- WRh3 [Pmmn]: DFT (r2SCAN) reflectivity (450 nm) 67 %, reflectivity (550 nm) 64 %, reflectivity (633 nm) 61 %, reflectivity (650 nm) 61 %
- HgAs2 [C2/m]: r2SCAN+rVV10 reflectivity (450 nm) 52 %, reflectivity (550 nm) 50 %, reflectivity (633 nm) 49 %, reflectivity (650 nm) 49 %
- ScNiSn2 [Cmcm]: DFT (r2SCAN) reflectivity (450 nm) 53 %, reflectivity (550 nm) 51 %, reflectivity (633 nm) 52 %, reflectivity (650 nm) 52 %
- Sc6FeAs2 [P-62m]: DFT (r2SCAN) reflectivity (450 nm) 35 %, reflectivity (550 nm) 44 %, reflectivity (633 nm) 46 %, reflectivity (650 nm) 47 %
- YFePt6 [P4/mmm]: DFT (r2SCAN) reflectivity (450 nm) 60 %, reflectivity (550 nm) 62 %, reflectivity (633 nm) 60 %, reflectivity (650 nm) 59 %
- chromium monoarsenide [P63/mmc]: DFT (r2SCAN) reflectivity (450 nm) 46 %, reflectivity (550 nm) 42 %, reflectivity (633 nm) 40 %, reflectivity (650 nm) 41 %
- BaSrCa2Ni [P4/mmm]: DFT (r2SCAN) reflectivity (450 nm) 53 %, reflectivity (550 nm) 59 %, reflectivity (633 nm) 58 %, reflectivity (650 nm) 58 %
- Sc6NS5 [C2/m]: DFT (r2SCAN) reflectivity (450 nm) 13 %, reflectivity (550 nm) 39 %, reflectivity (633 nm) 54 %, reflectivity (650 nm) 56 %